* NdInO3 (space group Pnma): r2SCAN density 7.45 g/cm³, energy above competing phases -21 meV/atom
* Cu3Se2S (space group Amm2): PBEsol phonon-limited resistivity at 300 K along the best direction 17.45 μΩ cm, ratio of the highest to the lowest resistivity by direction 6.89, phonon-limited resistivity at 77 K by Ziman's formula 5.35 μΩ cm, rise of the phonon-limited resistivity with temperature at 300 K 0.36 % per K, Drude lifetime of the electrons at 300 K 17.1 fs, plasma energy in PBEsol 3.17 eV
* trigonal Pb$_{2}$GeBr$_{6}$ (space group P$\bar{3}$1m): rev-vdW-DF2 formation energy -0.8 eV per atom
* trigonal Sn$_{4}$Zn$_{2}$As$_{5}$ (space group P$\bar{3}$m1): r2SCAN+rVV10, from the Fermi surface mean plasma frequency 5.13 eV
* cubic ZnRh$_{2}$Hf (space group Fm$\bar{3}$m): r2SCAN mean ε2 of the transitions between bands from 800 to 2500 nm 44.4, mean absorption of a small sphere in water from 700 to 1350 nm 4.2 μm² per μm³, mean absorption of a small sphere in water from 400 to 700 nm 15.7 μm² per μm³
* GaSbO4 (space group Cmmm), start: r²SCAN: G₀W₀@r2SCAN least direct gap by G0W0 from r2SCAN 3.62 eV, excess of the least direct gap over the band gap by G0W0 from r2SCAN 0.00 eV
* rhombohedral ZrThN$_{2}$ (space group R$\bar{3}$m): r2SCAN+rVV10 width of the clear window above the lowest plasmon 0.00 eV, width of the hyperbolic range of photon energy 0.00 eV, chroma C* 49, lightness L* 90, redness a* -11, yellowness b* 48
* monoclinic PbBrCl$_{3}$ (space group P2$_{1}$/m): r2SCAN+rVV10 formation energy -0.9 eV per atom
* defect stannite ZnGa2Se4 (space group I-42m): r2SCAN volume 24 Å³ per atom
* tetragonal MgLaSbO (space group P4/nmm): r2SCAN with independent particles and r2SCAN's gap electronic permittivity by independent particles 8.85, spread of the onset of absorption between polarisations 0.20 eV
* hexagonal AgCaP (space group P6$_{3}$/mmc): r2SCAN+rVV10 density 4.83 g/cm³, energy above competing phases 31 meV/atom, cohesive energy 3.83 eV/atom
* tetragonal LuBF$_{6}$ (space group P$\bar{4}$2m): r2SCAN density 4.53 g/cm³, energy above competing phases 60 meV/atom, cohesive energy 5.63 eV/atom
* tetragonal TiHfPb$_{2}$O$_{6}$ (space group P4mm): r2SCAN mean electron effective mass 1.20 electron masses
* MnGe3Se4 (space group R3m): r2SCAN+rVV10 mean electron effective mass 0.28 electron masses
* rhombohedral SnHfO$_{3}$ (space group R3m): r2SCAN lowest optical vibration 133 cm⁻¹, width of negative permittivity between 30 and 330 cm⁻¹ 0 cm⁻¹
* ammonium bromide phase III: HSE06 calculated least direct gap 5.59 eV